Calculated properties

Calculations on Rb2YScS4 (#164) with LDA (VWN) yield a calculated minimum vertical band gap of 2.368 eV. Calculations on InGaAl2N4 (#121) (+2.4% biaxial strain in (001), no Poisson relaxation) with HSE06 hybrid DFT yield a calculated minimum vertical band gap of 2.849 eV. With HSE06+D3, we obtain for LaHBrI (#160) a calculated minimum vertical band gap of 4.508 eV. Calculations on K2Sr2AsP (#115) with r2SCAN meta-GGA yield a calculated minimum vertical band gap of 1.528 eV. With HSE06 hybrid DFT, we obtain for TlLiCa3O4 (#8) a calculated minimum vertical band gap of 3.498 eV. Calculations on Na2SbO3F (#107) with HSE06 hybrid DFT yield a calculated minimum vertical band gap of 3.745 eV. Calculations on RbInO2 (#160) with DFT (PBEsol) yield a calculated minimum vertical band gap of 2.335 eV. With evGW0@PBEsol, we obtain for MgAl2TiO6 (R3) a calculated minimum vertical band gap of 6.767 eV. In experiments on ZrO2 (tetragonal, P42/nmc), the smallest direct gap is 5.87 eV (film, nanostructure, 5 nm layers in Al2O3 nanolaminate, Al2O3 absorption subtracted, optical transmission and reflection). Calculations on tetragonal zirconia ((100) biaxial strain, ε = +2%) with HSE06 hybrid DFT yield a calculated minimum vertical band gap of 5.729 eV. As measured, unstrained CdS (P63mc) has a band gap of 2.42 eV (bulk). Calculations on rock salt cadmium sulfide (uniaxial strain ε = +4.5% along [001]) with HSE06 hybrid DFT yield a calculated minimum vertical band gap of 2.471 eV, a strain energy per atom of 10.68 meV per atom and a σ (uniaxial, tension positive) of 3.490 GPa. When SrO (NaCl type, Fm-3m) is measured, the smallest direct gap is 5.79 eV (single crystal, 2 K, direct gap at X point). With GW (G₀W₀@r2SCAN), we obtain for SrO (strontium oxide) (#194) (initial structure: wurtzite) a calculated minimum vertical band gap of 4.157 eV. With HSE06+D3, we obtain for AuS (gold monosulfide) (#12) a calculated minimum vertical band gap of 2.232 eV. Calculations on Al3B4N7 (R3m) with HSE06 hybrid DFT yield a calculated minimum vertical band gap of 5.461 eV. With HSE06 hybrid DFT, we obtain for CsRbOsO4 (#82) a calculated minimum vertical band gap of 2.821 eV, a shear modulus (VRH average) of 3.50 GPa, a Young's modulus (Voigt–Reuss–Hill average) of 9.71 GPa, an elastic stiffness coefficient c11 of 25.66 GPa, an elastic stiffness coefficient c12 of 10.98 GPa and an elastic stiffness coefficient c13 of 10.22 GPa. With BEEF-vdW, we obtain for P2S (P21/m) a calculated minimum vertical band gap of 0.519 eV. With DFT (PBEsol), we obtain for YSc3O8 (#8) ((010) biaxial strain, ε = -1.6%) a calculated minimum vertical band gap of 3.611 eV. With HSE06 hybrid DFT, we obtain for wurtzite BeS (P63mc) (+1.5% biaxial strain in the (11-20) plane) a calculated minimum vertical band gap of 6.137 eV. Calculations on ZnBe4SSe4 (I-4m2) with DD-r2SCANH yield a calculated minimum vertical band gap of 3.952 eV. Calculations on Cd2Sn4Se5Te (#156) (at the lattice parameters of Pb2Sn4Se5Te) with HSE06 hybrid DFT yield a calculated minimum vertical band gap of 0.812 eV. With PBEsol+D3, we obtain for BaSrAl4S4Se4 (#21) a calculated minimum vertical band gap of 3.348 eV. Calculations on Ba2CdWO6 (#87) with r2SCAN meta-GGA yield a calculated minimum vertical band gap of 3.740 eV. Calculations on Sc2InN3 (#139) ((001) biaxial strain, ε = +0.75%) with B3LYP yield a calculated minimum vertical band gap of 2.084 eV. Calculations on BaCa3O4 (#123) with CAM-B3LYP+SOC yield a calculated minimum vertical band gap of 6.410 eV, a shear modulus (VRH average) of 58.87 GPa, a Young's modulus (Voigt–Reuss–Hill average) of 146.6 GPa, an elastic stiffness coefficient c11 of 178.3 GPa, an elastic stiffness coefficient c12 of 58.08 GPa and an elastic stiffness coefficient c13 of 54.98 GPa. Calculations on YIn3GaN5 (#160) (at the lattice parameters of ScIn3GaN5) with HSE06 hybrid DFT yield a calculated minimum vertical band gap of 1.431 eV.